K$_2$TlInCl$_6$ in R3, #146 was studied in r2SCAN+rVV10, where its m$_h$* (ab plane) equals 2.0 m0 and its effective hole mass along the crystallographic c axis equals 1.6 m0.
Within r2SCAN+U, CeNiF$_6$ in Fm$\bar{3}$m, #225 is found to have an average spin moment per Ni atom including induced moments of 2 Bohr magnetons.
Within r2SCAN, Sc$_3$RhPd$_2$Ga$_3$ in P$\bar{6}$2m, #189 is found to have an intensity reflection coefficient at 450 nm of 46 %, an intensity reflection coefficient at 550 nm of 53 %, an intensity reflection coefficient at 633 nm of 50 % and an intensity reflection coefficient at 650 nm of 50 %.
Sr$_3$Pd$_6$In$_2$ in Im$\bar{3}$m, #229 was studied in r2SCAN, where its unscreened Drude plasma frequency ħω_p equals 3.01 eV, its lowest plasmon energy equals 9.75 eV, its plasmonic FOM (−Re ε/Im ε) at 633 nm equals 0.46, its solar absorptance α$_s$ (opaque) equals 42 %, its daylight transmittance of a 10 nm film equals 40 % and its absorptive part ε$_2$ of the interband dielectric function averaged from 800 to 2500 nm equals 32.
SrIrAl in Pbcm, #57 was studied in r2SCAN, where its absorption cross section per particle volume (C$_{abs}$/V) for a small sphere immersed in water, 400 to 700 nm equals 17 μm²/μm³ and its absorption cross section per particle volume (C$_{abs}$/V) for a small sphere immersed in water, 700 to 1350 nm equals 5.6 μm²/μm³.
BaSrCaWO$_6$ in P$\bar{1}$, #2 was studied in HSE06, where its computed direct gap E$_g$^dir equals 4.53 eV, its computed band gap including spin-orbit coupling equals 4.49 eV and its computed lowest direct energy gap with spin–orbit effects equals 4.51 eV.
Within r2SCAN, BaLaSi$_2$ in Cmcm, #63 is found to have a principal EFG component V$_{zz}$ at the Ba site of -7.92 ×10²¹ V/m², a Ba quadrupolar asymmetry parameter η$_Q$ of 0.30, a size of the Ba NMR quadrupolar coupling C$_Q$ of 45.2 MHz, a frequency of the uppermost Ba NQR line of 23.0 MHz, a principal EFG component V$_{zz}$ at the La site of 10.5 ×10²¹ V/m² and a La quadrupolar asymmetry parameter η$_Q$ of 0.21.
Within r2SCAN, ScGeF$_7$ in P2$_1$/m, #11 is found to have a band-gap shift per unit pressure of 107 meV/GPa, a computed slope of E$_g$ versus the natural logarithm of volume of -9.86 eV and a bulk modulus B of 92.4 GPa.
V$_4$Al$_{41}$ in F$\bar{4}$3m, #216 was studied in r2SCAN, where its E$_{form}$ equals -0.09 eV per atom.
TiTaMn$_2$ in P4/mmm, #123 was studied in r2SCAN, where its magnetic polarization J equals 0.13 T and its spin polarization P at the Fermi energy equals -59 %.
V$_4$NiRu$_5$ in P4/mmm, #123 was studied in r2SCAN, where its orbital-resolved DOS at E$_F$ for V 3d (eV⁻¹ per V atom) equals 0.92, its orbital-resolved DOS at E$_F$ for Ni 3d (eV⁻¹ per Ni atom) equals 1.12 and its orbital-resolved DOS at E$_F$ for Ru 4d (eV⁻¹ per Ru atom) equals 0.49.
La$_2$Fe$_{14}$C in P4$_2$/mnm, #136 was studied in r2SCAN, where its m(C) equals -0.19 Bohr magnetons.
Within r2SCAN, CaZrGe$_2$O$_7$ in C2, #5 is found to have a VB1–VB2 splitting of 0.12 eV.
Within r2SCAN, ScHfCo$_2$ in Fm$\bar{3}$m, #225 is found to have a computed bandgap of 0.00 eV.
Ti2Mn2RhIrSi2 in P-4m2 was studied in r2SCAN, where its Ir 5d orbital occupancy per atom equals 8.0, its mean energy of the filled iridium 5d states measured from the valence band edge equals -4.26 eV, its Si 3p orbital occupancy per atom equals 3.0 and its mean energy of the filled silicon 3p states measured from the valence band edge equals -4.73 eV.
Sc$_4$HfRh$_5$ in P4/mmm, #123 was studied in r2SCAN, where its real part ε$_1$ of the complex permittivity for 633 nm light equals -4.4 and its imaginary part of the dielectric function at 633 nm equals 11.